Calculated properties

At the TPSS level, ScInN2 [R-3m] shows a hole effective mass (harmonic mean over directions) of 0.413 m_0.
According to PBEsol+D3(BJ), LiF ((111) biaxial strain, ε = +1%) (remark: doubtful) has a hole effective mass (harmonic mean over directions) of 2.272 m_0.
According to DFT (r2SCAN), zinc-blende GaP [F-43m] (+0.8% biaxial strain in the (001) plane) has a hole effective mass (harmonic mean over directions) of 0.221 m_0, a strain energy per atom of 1.210 meV per atom and a ⟨σ_∥⟩ (tension positive) of 1.191 GPa. Measurements on unstrained GaP (F-43m) find a hole mass of 0.6 m_e (single value).
According to rSCAN, NaCl has a hole effective mass (harmonic mean over directions) of 1.314 m_0.
At the GLLB-SC level, hawleyite (CdS) ((111) biaxial strain, ε = -2.25%) shows a hole effective mass (harmonic mean over directions) of 0.404 m_0. Experimentally, unstrained CdS (P63mc) has a hole mass of 0.8 m_e (density-of-states).
According to WC, c-BP ((001) biaxial strain, ε = -2.4%) has a hole effective mass (harmonic mean over directions) of 0.275 m_0.
According to PBE+D3, zinc-blende ZnS [F-43m] (+2% uniaxial strain along [110]) has a hole effective mass (harmonic mean over directions) of 0.384 m_0, a strain energy per atom of 1.924 meV per atom and a uniaxial stress (tension positive) of 1.608 GPa. Experimentally, unstrained ZnS (zincblende, F-43m) has a hole mass of 0.59 m_e (300 K).
According to LDA (VWN), antifluorite Na2S (remark: doubtful) has a hole effective mass (harmonic mean over directions) of 0.900 m_0.
According to DFT-PBE, ordered Sn0.5Si0.5O2 [Cmmm, no. 65] has a hole effective mass (harmonic mean over directions) of 1.377 m_0.
At the revPBE level, ordered CaTe0.25S0.75 [Pm-3m, no. 221] shows a hole effective mass (harmonic mean over directions) of 0.412 m_0.
According to DFT-PBE, Au2S [Pn-3m, no. 224] has a hole effective mass (harmonic mean over directions) of 0.526 m_0.
According to PBE+SOC, rutile SnO2 [P42/mnm] (at 6 GPa) has a hole effective mass (harmonic mean over directions) of 1.392 m_0.
According to DFT (LDA), InP ((001) biaxial strain, ε = +0.75%) has a hole effective mass (harmonic mean over directions) of 0.076 m_0. Measurements on unstrained InP (F-43m) find a hole mass of 0.6 m_e (300 K).
According to DFT (r2SCAN), BaSr3S4 [Pm-3m] has a hole effective mass (harmonic mean over directions) of 0.582 m_0, a Voigt–Reuss–Hill shear modulus of 32.26 GPa, an isotropic Young's modulus in the Voigt–Reuss–Hill (VRH) scheme of 79.77 GPa, a largest normal-mode wavenumber at the simulation cell's Brillouin-zone center of 234.0 cm⁻¹, an energy of mixing ΔE_mix (reference states: BaS and SrS, both in space group Fm-3m) of 31.01 meV per atom and a Poisson's ratio from the Hill-averaged bulk and shear moduli of 0.236.
According to DFT-PBEsol, MgZnO2 [R-3m] has a hole effective mass (harmonic mean over directions) of 1.063 m_0, a Voigt–Reuss–Hill shear modulus of 86.05 GPa, an isotropic Young's modulus in the Voigt–Reuss–Hill (VRH) scheme of 221.5 GPa, an elastic stiffness constant C11 of 311.3 GPa and an elastic stiffness constant C12 of 110.5 GPa.
At the DFT-PBEsol level, cubic CsCdCl3 [Pm-3m, no. 221] (remark: doubtful) shows a hole effective mass (harmonic mean over directions) of 0.572 m_0.